Simulation summary

Within r2SCAN meta-GGA, an O atom (bonded to 2 In and 2 Zn; 3.52 Å from the defect) at an O vacancy (charge +2; the missing O was bonded to 2 In and 1 Zn; nearest metals In at 2.6 Å, In at 2.6 Å, Zn at 2.9 Å, Ga at 3.1 Å and In at 3.5 Å) in amorphous 3:1:1 indium-gallium-zinc oxide (remark: such values missed their lab check; a learned potential made the glass; includes a lasting rearrangement of the glass) is found to have a C_Q (e²qQ/h) of ¹⁷O of 3.13 MHz and a η (EFG) of 0.85. An O atom (bonded to 2 In and 1 Ga; 3.19 Å from the defect) at an O vacancy (charge +2; the missing O was bonded to 2 In, 1 Ga and 1 Zn; nearest metals Zn at 2.2 Å, Ga at 2.4 Å, In at 2.4 Å, In at 2.6 Å and Zn at 3.5 Å) in amorphous 2:1:1 indium-gallium-zinc oxide was studied in HSE06 on r²SCAN geometries (remark: such values missed their lab check; a learned potential made the glass), where its C_Q (e²qQ/h) of ¹⁷O equals 5.45 MHz.